{"compound": "AuSbO₂", "space_group": "P6₃/mmc", "method": "WC", "average DOS within approximately ±0.2 eV of the Fermi level [states/eV per atom]": 0.095}
{"compound": "Pb₃SeTe₂", "space_group": "Cmmm", "method": "GFN1-xTB (tight binding)", "cell volume per atom [Å³/atom]": 24.5}
{"compound": "Cr₄Cu₂CN", "space_group": "Pmm2", "system": "+0.75% uniaxial strain along [001]", "method": "PBEsol+DMFT", "remark": "doubtful: differences from other cells or methods may come from unequal k-meshes, smearings or other settings", "largest paramagnetic-state d-shell local moment at long times [μ_B]": 1.051, "highest instantaneous on-site magnetic moment of the d electrons [μ_B]": 2.332, "quasiparticle mass enhancement factor m*/mb": 1.703}
{"compound": "Mg₆Rh₂Pt", "space_group": "P3̄m1", "system": "+2% biaxial strain in the (0001) plane", "method": "r2SCAN", "average DOS within approximately ±0.2 eV of the Fermi level [states/eV per atom]": 0.275, "E(ε) − E(0) [meV per atom]": 7.947, "average of the two in-plane principal stresses (tension taken as positive) [GPa]": 3.793}